Computed values

r2SCAN+rVV10 on rescaled r2SCAN geometries run on TiAl3 [I4/mmm], S trapped at a vacancy of Al, the lowest of the inequivalent Al sites, S next to 4 Ti and 8 Al (remark: not checked against measurements) finished: binding energy of interstitial S to the vacancy (positive if they attract, without zero-point energy) = 4.73 eV, binding energy of interstitial S to the vacancy (positive if they attract, with zero-point energy from r2SCAN) = 4.76 eV